Computed values

We ran DFT-PBE on monoclinic Al<sub>2</sub>As<sub>4</sub>Ga<sub>3</sub>Sb [Cm] and found that its unit-cell edge length a is 7.149 Å, its b is 4.127 Å and its unit-cell edge length c is 17.04 Å.